Computed values

ScIrGa in Pnma, orthorhombic was studied in r2SCAN+rVV10, where its computed energy gap equals 0.00 eV. A neutral O vacancy (site 2 of 2) in MgCO3 in P321 (45-atom cell, from the pure elements) was studied in MACE-MPA-0 (machine-learned potential), where its formation energy E_f equals 5.57 eV. ordered AgTa0.75Nb0.25O3 in Im-3m, cubic was studied in HSE06, where its ρ_calc equals 8.446 g/cm³, its average nearest-neighbour interatomic distance equals 2.141 angstrom, its a-axis length equals 7.911 angstrom, its Ta–neighbour distance averaged over the 6 closest atoms equals 1.979 angstrom and its Nb–neighbour distance averaged over the 6 closest atoms equals 1.975 angstrom. Within SCAN+rVV10, the Pd_Pt^0 defect (site 2 of 4) in Pt9Pd2Au in P4/mmm, tetragonal (24-atom simulation cell, with respect to the elemental phases) (remark: doubtful: it includes the strain energy of another functional's geometry) is found to have a formation energy E_f of -0.05 eV.